- formation of the HOSFO⁺/O⁻ ion pair in electron collisions with free FSO3H molecules, parent molecule: fluorosulfonic acid: B2GP-PLYP-D3(BJ)//ωB97X-D3(BJ) (remark: not checked against measurements) thermochemical threshold at 0 K 14.07 eV
- the gas-phase dissociative electron attachment e⁻ + Si(O)H(OH) → Si(O)H⁻ + OH: r²SCAN-D4//ωB97X-D3(BJ) (remark: not checked against measurements) thermochemical threshold at 0 K 3.40 eV
- gas-phase ion-pair formation e⁻ + TeMe(vinyl) → Te(vinyl)⁻ + CH3⁺ + e⁻: B2GP-PLYP-D3(BJ)//ωB97X-D3(BJ) (remark: not checked against measurements) thermochemical threshold at 0 K 10.05 eV
- gas-phase dissociative ionization e⁻ + SiMe3(NHMe) → SiMe2(NHMe) + CH3⁺ + 2 e⁻: PBE0-D3(BJ)//ωB97X-D3(BJ) (remark: not checked against measurements) thermochemical threshold at 0 K 13.71 eV
- the gas-phase dissociative ionization e⁻ + W(NtBu)2 → W(NtBu)⁺ + NtBu + 2 e⁻: ωB97M-V//ωB97X-D3(BJ) (remark: not checked against measurements; spin-contaminated) thermochemical threshold at 0 K 11.93 eV
- CBr3⁻ formation by electron attachment to gas-phase CBr3I with loss of a neutral iodine atom: CCSD(T)//ωB97X-D3(BJ) (remark: not checked against measurements) thermochemical threshold at 0 K -0.74 eV
- formation of the NBr⁺/Cl⁻ ion pair in electron collisions with free NClBr molecules: CCSD(T)//ωB97X-D3(BJ) (remark: not checked against measurements) thermochemical threshold at 0 K 8.82 eV
- gas-phase ion-pair formation e⁻ + GaH(NMe3) → GaH⁻ + NMe3⁺ + e⁻: PBE0-D3(BJ)//ωB97X-D3(BJ) (remark: not checked against measurements) thermochemical threshold at 0 K 7.97 eV
- gas-phase dissociative electron attachment e⁻ + iPrCpH → C7H9 (SMILES C[CH]C1=CC=CC1) + CH3⁻, parent molecule: 1-isopropylcyclopentadiene: PBE0-D3(BJ)//ωB97X-D3(BJ) (remark: not checked against measurements) thermochemical threshold at 0 K 2.76 eV
- gas-phase dissociative electron attachment e⁻ + Ir(acac)(chd) → Ir(chd) + acac⁻, acac: acetylacetonato, chd: 1,3-cyclohexadiene: B2GP-PLYP-D3(BJ)//ωB97X-D3(BJ) (remark: not checked against measurements) thermochemical threshold at 0 K 2.59 eV
- gas-phase dissociative electron attachment e⁻ + TiCl(NMe2)2 → Ti(NMe2)2 + Cl⁻: ωB97M-V//ωB97X-D3(BJ) (remark: not checked against measurements) thermochemical threshold at 0 K 1.56 eV
- gas-phase dissociative ionization e⁻ + IrMeF2 → IrMeF⁺ (rearranged) + F + 2 e⁻: ωB97M-V//ωB97X-D3(BJ) (remark: not checked against measurements) thermochemical threshold at 0 K 13.22 eV